Within r²SCAN, D022-TiGa3 is found to have a dNN(Ga–Ga) of 2.66 Å and a nearest-neighbour Ti–Ga distance of 2.66 Å.

Within r2SCAN+U+rVV10, Tl2MnCl2F2 (space group I4/mmm, no. 139) is found to have a nearest-neighbour Mn–F distance of 2.18 Å, a nearest-neighbour Mn–Cl distance of 2.53 Å and a nearest-neighbour Tl–F distance of 2.98 Å.

Within r2SCAN+rVV10, CsMg4SbAs2 (space group P4/mmm, no. 123) is found to have a nearest-neighbour Mg–As distance of 2.63 Å, a nearest-neighbour Mg–Sb distance of 2.93 Å and a nearest-neighbour Cs–As distance of 3.97 Å.

Within r²SCAN, Sc3Zn4Ge4 (space group C2/m, no. 12) is found to have a nearest-neighbour Zn–Ge distance of 2.38 Å, a nearest-neighbour Sc–Zn distance of 2.88 Å and a nearest-neighbour Sc–Ge distance of 2.93 Å.

Within r2SCAN+rVV10, Cs4H2BrF (space group Imma, no. 74) is found to have a nearest-neighbour Cs–F distance of 3.05 Å, a nearest-neighbour Cs–H distance of 3.05 Å and a nearest-neighbour Cs–Br distance of 3.44 Å.

Within r²SCAN, Lu3Cu4Ge4 (space group Immm, no. 71) is found to have a nearest-neighbour Cu–Ge distance of 2.44 Å and a nearest-neighbour Lu–Ge distance of 2.87 Å.

TmAlCO (space group P6_3mc, no. 186) was studied in r²SCAN, where its nearest-neighbour Al–O distance equals 1.80 Å, its nearest-neighbour Al–C distance equals 2.09 Å and its nearest-neighbour Tm–O distance equals 2.24 Å.

Within r2SCAN+rVV10, Cs3KS4 (space group Immm) is found to have a dNN(S–S) of 2.11 Å, a nearest-neighbour K–S distance of 3.06 Å and a nearest-neighbour Cs–S distance of 3.46 Å.